Calculated properties

Formula; Symmetry; System; Theory; Remark; Result
CdSnS; P3m1; -1.2% biaxial strain in the (0001) plane; DFT (r2SCAN); -; "density of states N(E) averaged over approximately E_F ± 0.2 eV 0.316 states/eV per atom; mean Fermi velocity ⟨v_F⟩ 7.693 10⁵ m/s; total energy per atom referenced to zero strain 1.270 meV per atom; average in-plane stress (tensile positive) -0.722 GPa"
Ta2Co2SiGe; Pm; on the lattice of Ta2Pt2SiGe; DFT (r2SCAN); -; density of states N(E) averaged over approximately E_F ± 0.2 eV 0.760 states/eV per atom
AlAgF6; R-3; -2% uniaxial strain along [0001]; DFT (PBEsol); doubtful: the average over energy may be far from the value at the Fermi level itself, and can even change the other way; density of states N(E) averaged over approximately E_F ± 0.2 eV 1.326 states/eV per atom
Cr2NbTe6; P-31m; -; DFT (LDA); not the ground state; "density of states N(E) averaged over approximately E_F ± 0.2 eV 0.611 states/eV per atom; spin polarization P close to the Fermi level 8.32 %; largest atomic spin magnetic moment 2.128 μB"
V4C2GaSn; P-6m2; -; DFT (r2SCAN); -; "density of states N(E) averaged over approximately E_F ± 0.2 eV 0.609 states/eV per atom; Hill shear modulus 109.6 GPa; polycrystalline Young's modulus (Hill) 272.5 GPa; single-crystal elastic constant C11 311.9 GPa; single-crystal elastic constant C12 96.15 GPa; single-crystal elastic constant C13 119.4 GPa"
Mg3Ag4Al; I4/mmm; -; DFT (r2SCAN); -; density of states N(E) averaged over approximately E_F ± 0.2 eV 0.213 states/eV per atom
HfTaSnS6; P3m1; on the lattice of HfTaSnSe6; DFT (LDA); -; density of states N(E) averaged over approximately E_F ± 0.2 eV 0.314 states/eV per atom
MgLa2NiIn; P4/mmm; +1.5% shear strain between [110] and [001]; HSE12s; -; "density of states N(E) averaged over approximately E_F ± 0.2 eV 0.636 states/eV per atom; total energy per atom referenced to zero strain 0.496 meV per atom; shear stress σ_s 0.370 GPa"